Computed values

## ZnAl2O4 spinel, biaxially strained by +1.2% in the (111) plane
DFT-HSE06 results
electron effective mass: 0.36 m₀

## C6H8N2O2Se (P21/c), with the lattice vectors of C6H8N2O2S
rVV10 results
electron effective mass: 1.32 m₀

## BaMgAg2Ta2O8 (P-3)
N12 results
electron effective mass: 0.54 m₀

## magnesium mercury sulfide (MgHg3S4) (C2/m)
SG4 results
remark: doubtful
electron effective mass: 0.44 m₀

## bismuth indium sulfide (BiInS3) (Cmc21)
rev-vdW-DF2 results
electron effective mass: 0.60 m₀

## Bi6O8Se (R-3), on the lattice of Bi6O8S
DFT-r2SCAN results
electron effective mass: 0.46 m₀

## Mg3ZnIn2P2N8 (P1), with the lattice vectors of Mg3ZnGa2P2N8
DFT-PBEsol results
electron effective mass: 0.32 m₀

## Sr2GeS3 (C2/c)
WC results
electron effective mass: 0.34 m₀

## Ca2ScAgS4 (P2/m)
DFT-HSE06 results
remark: doubtful
electron effective mass: 0.56 m₀

## CaPAsO6 (P312)
DFT-PBEsol results
electron effective mass: 0.58 m₀

## vanadium tin oxide (VSn2O6) (P42/mnm)
LAK results
remark: not the ground state
electron effective mass: 2.57 m₀

## rutile-type NiF2
DFT-PBEsol results
remark: not the ground state
electron effective mass: 1.93 m₀

## Sn5Ge3O8 (P4mm)
DFT (LDA) results
remark: doubtful: the gap is so narrow that the bands may be inverted
electron effective mass: 0.25 m₀

## Ac2SiI2 (P-3m1)
TASK results
electron effective mass: 0.44 m₀

## Zn5SeTe4 (Cm), +3% uniaxial strain along [001]
mBJ results
electron effective mass: 0.17 m₀

## CaHfN2O8 (P-3)
DFT-HSE06 results
electron effective mass: 3.50 m₀